We ran ωB97M-V/SMD//B3LYP-D4 on the third transition state in the aqueous cleavage of the B-N bond of B(NH2)2-NHB(NH2)2 (a cluster model of boron nitride) by acid hydrolysis with H3O⁺ (3 further explicit waters, etchant at 1 mol/L, associative path; at this point: H transfer) and found that its B-N Wiberg bond order (bond to the leaving group) is 0.82, its intrinsic atomic orbital charge on the central B is 0.81 e and its intrinsic atomic orbital charge on the leaving N is -0.84 e.